r2SCAN+U shifted to the HSE06 gap run on monoclinic Li₂Ni₅O₁₀ (lithium nickel oxide) (C2/m) finished: refractive index (589 nm, nearly ⊥ ab plane) = 2.36, real part of the refractive index at 589 nm with the electric field 7° off the a axis = 3.00, n_b(589 nm) = 3.04
r²SCAN run on hexagonal Ti₁₀Sn₃Sb₃ (titanium tin antimonide) (P-62m) finished: logarithmic volume derivative of the magnetic moment = 2.71, bulk modulus = 115 GPa
r²SCAN run on tetragonal Y-Ag-Au-Ga compound Y₂AgAu₃Ga₄ (P-4m2) finished: Ga 4s PDOS per atom integrated over occupied states = 1.2, centroid of the occupied Ga 4s PDOS (E_F = 0) = -6.87 eV, Ga 4p PDOS per atom integrated over occupied states = 2.5, centroid of the occupied Ga 4p PDOS (E_F = 0) = -3.27 eV
r²SCAN run on monoclinic La-Ru-Cu compound La₃RuCu (C2/m) finished: N_5d(E_F) of La in states/(eV·La atom) = 0.76, N_4f(E_F) of La in states/(eV·La atom) = 0.061, N_4d(E_F) of Ru in states/(eV·Ru atom) = 0.29, N_3d(E_F) of Cu in states/(eV·Cu atom) = 0.071
r²SCAN run on triclinic Rb₂Cu(H₂P₂O₇)₂·2H₂O (P-1) finished: C11 = 63.0 GPa, C12 = 9.2 GPa, C13 = 3.7 GPa, C22 = 46.5 GPa, C23 = 9.7 GPa, C33 = 38.7 GPa
r²SCAN run on ScRuCuZn (Pmmm) finished: C44 = 83.3 GPa, C55 = 97.2 GPa, C66 = 67.2 GPa
r2SCAN+U run on Y2NiMnO6 (C2/m) finished: m*_DOS (electrons) = 1.9 m0, effective density of states in the conduction band at 300 K = 6.5e+19 per cm³, ΔE to next CB (same spin) = 0.92 eV, separation between E_c↑ and E_c↓ = 0.76 eV, hole effective mass = 0.89 m0, m_dh* = 0.91 m0
r2SCAN+U run on monoclinic WNiCaSrO₆ (Pc) finished: magnitude of C_Q(Ca) = 1.84 MHz, highest-frequency Ca NQR line = 0.389 MHz, electric field gradient V_zz at Ni = 0.50 ×10²¹ V/m², EFG asymmetry parameter η at the Ni site = 1, magnitude of C_Q(Ni) = 1.96 MHz, highest-frequency Ni NQR line = 1.13 MHz
r2SCAN+rVV10 run on cubic Bi₅S₈ (bismuth sulfide) (F-43m) finished: net magnetization = 0.026 T, P(E_F) = 40 %
r²SCAN run on Ca2NiIn8 (P4/mmm) finished: magnitude of C_Q(Ni) = 4.27 MHz, highest-frequency Ni NQR line = 2.13 MHz
GW (G₀W₀@r2SCAN) run on trigonal Pr₂O₂S (P-3m1) (remark: 4f levels left out) finished: theoretical minimum direct band gap = 5.02 eV, QP weight at the VBM = 0.78, quasiparticle weight at the conduction band minimum = 0.83
r2SCAN+rVV10 run on triclinic Bi₄V₂O₁₁ (bismuth vanadium oxide) (P1) finished: valence-band separation E_v1 − E_v2 = 0.19 eV
r²SCAN run on orthorhombic Co-Ni-Zn compound CoNiZn₂ (Cmmm) finished: magnitude of C_Q(Ni) = 12.5 MHz, highest-frequency Ni NQR line = 6.24 MHz, electric field gradient V_zz at Zn = -3.20 ×10²¹ V/m², EFG asymmetry parameter η at the Zn site = 0.23, magnitude of C_Q(Zn) = 9.44 MHz, highest-frequency Zn NQR line = 2.80 MHz
r²SCAN run on tetragonal Sr₂Ca₂In₂N (strontium calcium indium nitride) (I4₁/amd) finished: wavelength of the reflectance dip = 440 nm, reflectance at the local minimum of the reflection spectrum = 42 %
r2SCAN+U run on monoclinic Ca₂MnTiO₆ (calcium manganese titanium oxide) (P2₁/c) finished: magnetization M = 0.00 μ_B/atom
r²SCAN run on tetragonal ScAlGe₂ (scandium aluminum germanide) (I4/mmm) finished: average net Bader charge per Sc atom = 1.49 e, average net Bader charge per Al atom = 0.97 e, average net Bader charge per Ge atom = -1.23 e